First-principles data

Q: What does B3LYP-D4/C-PCM with no outer waters give for aqueous [FeF3(H2O)3] (octahedral, sextet)?
A: The bond length from Fe to F is 1.870 Å and the bond length from Fe to water is 2.180 Å.